Computed values

[DFT (PBEsol)] ordered CuGaS0.5Te1.5 (C2), biaxially strained by -1% in the (001) plane: lowest zone-centre optic mode frequency (negative when imaginary) = 58.59 1/cm
[evGW0@r2SCAN] CaZnP (calcium zinc phosphide) (C2/m): calculated minimum direct band gap = 1.633 eV
[DFT (r2SCAN)] Cd2Cu2SiGe (P-6m2) (remark: doubtful: it relaxed to a cell whose proportions differ from the given one's by over 8%): bulk elastic modulus = 75 GPa
[DFT (PBEsol)] Li2BaSe2 (lithium barium selenide) (P-3m1): total (electronic + ionic) dielectric constant = 10
[rVV10] HfSnSe2Te2 (P3m1) (remark: without LO-TO splitting): maximum zone-center phonon frequency (no LO-TO splitting) = 201 1/cm
[hybrid DFT (HSE06)] FeGa2 intermetallic (Fm-3m) (remark: not the ground state; doubtful): bulk elastic modulus = 125 GPa
[TM] BaCaZnTe3 (barium calcium zinc telluride) (Cmcm): effective mass of electrons = 0.37 m_0
[DFT (PBEsol)] Ga4AlBP6 (P3m1) (remark: without LO-TO splitting): maximum zone-center phonon frequency (no LO-TO splitting) = 717 1/cm